Calculated properties

ZB gallium monoarsenide, C_i, charge +1, spin 1/2, about C2v symmetry, nucleus: As with 1 C at 1.92 Å and 3 Ga at 2.46 to 2.61 Å, 1.92 Å from the atom with the most spin, mean of 2 alike by HSE06 (remark: the isotropic part lacks core polarization; in a test radical the isotropic part was over 25% off the all-electron value) -> isotropic hyperfine coupling to arsenic-75 -37.4 MHz, b(⁷⁵As) (anisotropic hf term, A∥ = a + 2b) -8.06 MHz
cubic carbon (Fd-3m), nearest-neighbor V_C–As_C pair, charge 0, spin 1/2, about C2h symmetry, nucleus: As with 6 C at 1.99 to 2.02 Å, part of the defect, 2.01 Å from the atom with the most spin by DD-PBE0 on HSE06 geometries (remark: the isotropic part lacks core polarization) -> isotropic hyperfine coupling to arsenic-75 -187 MHz, b(⁷⁵As) (anisotropic hf term, A∥ = a + 2b) 9.43 MHz
wurtzite aluminium nitride, As_N, charge +1, spin 1/2, about C3v symmetry, nucleus: As with 4 Al at 2.27 to 2.47 Å, part of the defect and with the most spin by DD-PBE0 on HSE06 geometries (remark: the isotropic part lacks core polarization) -> isotropic hyperfine coupling to arsenic-75 -20.9 MHz, b(⁷⁵As) (anisotropic hf term, A∥ = a + 2b) 205 MHz
wurtzite gallium mononitride, nearest-neighbor V_Ga–As_N pair, charge -2, spin 1/2, about Cs symmetry, nucleus: As with 3 Ga at 2.36 to 2.37 Å, part of the defect and with the most spin by r2SCAN on HSE06 geometries (remark: the isotropic part lacks core polarization; in a test radical the isotropic part was over 25% off the all-electron value) -> isotropic hyperfine coupling to arsenic-75 1810 MHz, b(⁷⁵As) (anisotropic hf term, A∥ = a + 2b) 97.6 MHz
alpha-quartz silicon(IV) oxide, nearest-neighbor P_Si–As_Si pair, charge +1, spin 1/2, about C1 symmetry, nucleus: As with 4 O at 1.72 to 2.01 Å, part of the defect and with the most spin by HSE06 (remark: this charge is never the stable one; the isotropic part lacks core polarization; in a test radical the isotropic part was over 25% off the all-electron value) -> isotropic hyperfine coupling to arsenic-75 4532 MHz, b(⁷⁵As) (anisotropic hf term, A∥ = a + 2b) 93.5 MHz
4H-carborundum (P6_3mc), nearest-neighbor V_C–As_Si pair, 4H polytype, charge 0, spin 1/2, on the hexagonal site of Si and the quasi-cubic site of C, about Cs symmetry, nucleus: As with 3 C at 1.97 to 2.01 Å, part of the defect, 3.07 Å from the atom with the most spin by HSE06 (remark: the isotropic part lacks core polarization; in a test radical the isotropic part was over 25% off the all-electron value) -> isotropic hyperfine coupling to arsenic-75 23.9 MHz, b(⁷⁵As) (anisotropic hf term, A∥ = a + 2b) -7.58 MHz
alpha-aluminum(III) oxide (R-3c), As_Al, charge -1, spin 1/2, about C3 symmetry, nucleus: As with 3 O at 1.98 Å, part of the defect and with the most spin by HSE06 (remark: the isotropic part lacks core polarization; in a test radical the isotropic part was over 25% off the all-electron value) -> isotropic hyperfine coupling to arsenic-75 -339 MHz, b(⁷⁵As) (anisotropic hf term, A∥ = a + 2b) 333 MHz
wurtzite zinc monoxide, As_Zn, charge +2, spin 1/2, about C3v symmetry, nucleus: As with 4 O at 1.79 to 1.86 Å, part of the defect and with the most spin by r2SCAN on HSE06 geometries (remark: this charge is never the stable one; the isotropic part lacks core polarization; in a test radical the isotropic part was over 25% off the all-electron value) -> isotropic hyperfine coupling to arsenic-75 4329 MHz, b(⁷⁵As) (anisotropic hf term, A∥ = a + 2b) 22.3 MHz
diamond cubic elemental silicon (Fd-3m), nearest-neighbor Zn_Si–As_Si pair, charge +1, spin 1, about C3v symmetry, nucleus: As with 3 Si at 2.39 Å and 1 Zn at 2.44 Å, part of the defect, 2.44 Å from the atom with the most spin by PBEsol on HSE06 geometries (remark: the ground state is unsure; probably depends on the cell's size; rough, as it's sensitive to the k-mesh; the isotropic part lacks core polarization; in a test radical the isotropic part was over 25% off the all-electron value) -> isotropic hyperfine coupling to arsenic-75 -10.5 MHz, b(⁷⁵As) (anisotropic hf term, A∥ = a + 2b) -1.49 MHz
baddeleyite-type hafnium(IV) oxide, As_O, charge 0, spin 1/2, on the O site with 3 Hf at a mean 2.08 Å, about C1 symmetry, nucleus: As with 4 Hf at 2.46 to 2.79 Å and 3 O at 2.59 to 2.79 Å, part of the defect and with the most spin by HSE06 (remark: this charge is never the stable one; the isotropic part lacks core polarization; in a test radical the isotropic part was over 25% off the all-electron value) -> isotropic hyperfine coupling to arsenic-75 34.4 MHz, b(⁷⁵As) (anisotropic hf term, A∥ = a + 2b) 228 MHz